First-principles data

formula, symmetry, method, result
HfZr2N, Cmc21, PBEsol + SOC, ρa(300 K) 42 μΩ-cm; b-axis resistivity at 300 K 130 μΩ-cm; electrical resistivity along the c axis at 300 K 56 μΩ-cm
HfMoAs, P-62m, DFT-r2SCAN, ρa(300 K) 110 μΩ-cm; electrical resistivity along the c axis at 300 K 35 μΩ-cm
LaSn, Cmcm, DFT-r2SCAN, ρa(300 K) 180 μΩ-cm; b-axis resistivity at 300 K 80 μΩ-cm; electrical resistivity along the c axis at 300 K 32 μΩ-cm
Ba3Al2Ge2, Immm, DFT-r2SCAN, ρa(300 K) 50 μΩ-cm; b-axis resistivity at 300 K 110 μΩ-cm; electrical resistivity along the c axis at 300 K 1100 μΩ-cm
Sc4RuZnGa2, R-3m, DFT-r2SCAN, ρa(300 K) 37 μΩ-cm; electrical resistivity along the c axis at 300 K 39 μΩ-cm
Ti2SnC MAX phase, P63/mmc, PBEsol + SOC, ρa(300 K) 11 μΩ-cm; electrical resistivity along the c axis at 300 K 27 μΩ-cm
Hf2AlN MAX phase, -, DFT-r2SCAN, ρa(300 K) 16 μΩ-cm; electrical resistivity along the c axis at 300 K 23 μΩ-cm
Sc3AgGa5, P-62m, DFT-r2SCAN, ρa(300 K) 72 μΩ-cm; electrical resistivity along the c axis at 300 K 62 μΩ-cm
HoNiGe3, Cmmm, DFT-r2SCAN, ρa(300 K) 20 μΩ-cm; b-axis resistivity at 300 K 89 μΩ-cm; electrical resistivity along the c axis at 300 K 24 μΩ-cm
Sc4RuPd3, P4/mmm, DFT-r2SCAN, ρa(300 K) 11 μΩ-cm; electrical resistivity along the c axis at 300 K 7.8 μΩ-cm
Ba4Nb3O10, I4/mmm, DFT-r2SCAN, ρa(300 K) 14 μΩ-cm; electrical resistivity along the c axis at 300 K 110 μΩ-cm
Ni2GeSi, Pmc21, DFT-r2SCAN, ρa(300 K) 9.8 μΩ-cm; b-axis resistivity at 300 K 11 μΩ-cm; electrical resistivity along the c axis at 300 K 9.6 μΩ-cm